Simulation summary

HSE06 predicts that a neutral S vacancy defect (Vac_S) in SSe3Tl2Y2 in P3m1 (32-atom cell) has a theoretical maximum gap around the Fermi energy of 0.872 eV and a theoretical occupied-unoccupied gap of 0.565 eV. HSEsol gives the (11-20) surface of MnCuGa in P-6m2 (4.1 Å film) (remark: doubtful: it includes the strain energy of another functional's geometry) a surface energy σ of 1.42 J m⁻². MEAM (force field) predicts that Co2FeNi in P4mm has a lowest optical-branch frequency at the BZ center (negative for an imaginary mode) of 116.0 1/cm. HSE06 gives the (10-10) surface of Cu7Zn2 in P-62m (12.0 Å film) a DOS near E_F (about ±0.2 eV) of 0.236 states/eV per atom.